Computed values

clean TiN(100), reaction MoO2Br2 → MoO2Br* + Br* at a full inhibitor layer of butanethiol (bound by BuSH → C4H9S* + ½ H2; 5.6 per nm²), less one molecule per cell,, 1.78 nm² cell / rev-vdW-DF2//r2SCAN+rVV10 (remark: not checked against measurements; other bonds change too; the inhibitors move aside, over an unknown barrier; the reference layer relaxed to a lower form) / reaction energy to the adsorbed products, relative to the separated reactants -1.85 eV
the reaction CHCCH* → CHCC* + H* on Mo(111) / RPBE//rev-vdW-DF2 (remark: not checked against measurements) / ΔE_r (each adsorbed species calculated separately) -0.21 eV
the reaction Ti(CH3CH(CH2)CH3)F3* → TiF3* + CH3CH(CH2)CH3* on Al-terminated γ-TiAl(110) / optB88-vdW//rev-vdW-DF2 (remark: this method puts whole depositions too far uphill) / ΔE_r (each adsorbed species calculated separately) 0.62 eV
transfer of one oxygen atom from adsorbed RuO(acac) to the Ru(101̄5) surface to leave adsorbed Ru(acac), acac: acetylacetonate / optB88-vdW//rev-vdW-DF2 (remark: this method puts whole depositions too far uphill) / ΔE_r (each adsorbed species calculated separately) -0.29 eV